First-principles data

## isolated neutral S–Ti atom pair, lowest electronic state found, relative to the separate atoms
scalar-relativistic Hartree-Fock results
remark: not checked against measurements
pair interaction energy at an interatomic distance of 0.15 Å: 12036.4 eV
pair interaction energy at an interatomic distance of 0.2 Å: 6907.6 eV
pair interaction energy at an interatomic distance of 0.25 Å: 4425.2 eV
pair interaction energy at an interatomic distance of 0.3 Å: 2976.2 eV
pair interaction energy at an interatomic distance of 0.35 Å: 2029.6 eV
pair interaction energy at an interatomic distance of 0.4 Å: 1432.5 eV

## low-density amorphous InGaZnO4 (5.53 g/cm³), O atom (bonded to 1 In and 2 Ga; 3.27 Å from the defect) at interstitial H (charge -1; as a hydroxyl; nearest metals Zn at 2.3 Å, In at 2.5 Å, In at 2.6 Å, In at 3.0 Å and Ga at 3.5 Å)
LAK on r2SCAN geometries results
remark: such values missed their lab check; a learned potential made the glass; metals trap two of the electrons, and in HSE06 such forms are almost never as stable as charge +1; includes a lasting rearrangement of the glass
¹⁷O quadrupolar coupling constant C_Q: 5.34 MHz

## wurtzite AlN (P63mc), Si on Al's site, charge 0, spin 1/2, about Cs symmetry, nucleus: N with 1 Si at 1.81 Å and 3 Al at 1.90 to 1.92 Å, 1.81 Å from the atom with the most spin
hybrid DFT (HSE06) results
remark: this charge is never the stable one
¹⁴N Fermi contact hyperfine constant: 37.2 MHz
axial part b of the ¹⁴N hyperfine interaction (A∥ = a_iso + 2b): 1.31 MHz
¹⁴N quadrupole coupling constant e²qQ/h: 1.01 MHz
EFG asymmetry parameter η: 0.46
integrated spin magnetization in the atom's Voronoi volume: 0.056 electrons
atomic s spin population ρs (PAW sphere): 0.011 electrons

## wurtzite-type AlN doped with titanium on 2.08% of the cation sites and carbon on 2.08% of the anion sites, stress-free, one quasi-random Al47TiCN47 cell
DFT (LDA) results
remark: the same calculation in r2SCAN+rVV10 missed its lab check
thickness coupling coefficient kt²: 8.1 %

## monoclinic ZrO2, carbon-hydrogen pair (C_O–H_i), charge +3, at a 3-fold site of O, C1 symmetry, local vibrational mode: the 5th highest of 5, mainly a stretch of O-C
DFT (r2SCAN) results
remark: its lab check passed, but had no case like this
harmonic frequency shift on replacing the defect's hydrogen with deuterium: -32.4 cm^-1
ratio of harmonic wavenumbers before and after replacing the H atom in the defect with deuterium: 1.039
harmonic vibrational frequency shift on substituting ¹³C for the defect's ¹²C: -19.8 cm^-1
change in harmonic vibrational frequency on ¹⁸O labelling of one ¹⁶O lying 1.46 Å from the C of the defect: -13.9 cm^-1

## gas-phase dissociative electron attachment e⁻ + MgMe(NH2) → MgMe⁻ + NH2
B2GP-PLYP-D3(BJ)//ωB97X-D3(BJ) results
remark: not checked against measurements
thermodynamic energy threshold E_thr at 0 K: 2.78 eV

## gas-phase dissociative ionization e⁻ + HNsBu2 → CH3CHNHCH(CH3)CH2CH3⁺ + C2H5 + 2 e⁻, parent molecule: di-sec-butylamine
r2SCAN-D4//ωB97X-D3(BJ) results
thermodynamic energy threshold E_thr at 0 K: 8.10 eV

## Si2Cl6 adsorbed on bare β-Ga2O3(010), coverage 0.73 per nm², intact
r2SCAN+rVV10 results
remark: partly dissociated, with a bond stretched by over 18%; the surface is metastable, as it has a lower form; at best metastable, as a reacted form is lower in r2SCAN+rVV10
minimum Cl-Ga distance between adsorbate Cl and surface Ga: 2.22 angstrom
minimum Si-O distance between adsorbate Si and surface O: 1.67 angstrom
largest Si-Cl bond length change upon adsorption: 0.498 angstrom
largest Si-Si bond length change upon adsorption: 0.021 angstrom

## bixbyite In2O3, chromium substituting for indium, charge +1, spin 1, on the In site with 6 O at a mean 2.19 Å, about C2 symmetry, nucleus: In with 6 O at 2.13 to 2.26 Å, 3.33 Å from the atom with the most spin, mean of 2 alike
PBEsol on HSE06 geometries results
remark: the sign means little, as η is near 1
¹¹⁵In nuclear quadrupole coupling constant: 93.5 MHz

## the gas-phase reaction GeCl3(NEt2) → GeCl2(NEt2) + Cl
a collision-limit estimate on CCSD(T)//PBE0-D3(BJ) results
remark: not checked against measurements
upper bound on log10(k∞/s⁻¹) at 200 °C: -23.5
upper bound on log10(k∞/s⁻¹) at 300 °C: -16.4
upper bound on log10(k∞/s⁻¹) at 400 °C: -11.4

## substitutional C at the O site in an amorphous Al2O3 stack between Mo(110) electrodes with 6.2 extra O/nm², 0.9 Å from the electrode's outer plane at interface 1, at a site bonded to 1 Al + 3 Mo, 8.9×10¹³ per cm²
DFT (r2SCAN) results
remark: one site in one model; the defect moves or rebonds away from this site; includes another atom's leaving its site; includes a wider rearrangement of the stack; not checked against measurements
ΔEf at the electrode Fermi energy (reference states: graphite, O2 molecule): 3.15 eV

## Σ = 19 (532) symmetrical tilt boundary about the [-111] axis in b.c.c. Mo
RPBE results
remark: the same calculation in r2SCAN missed its lab check
excess energy of the grain boundary per unit area: 1.597 J/m²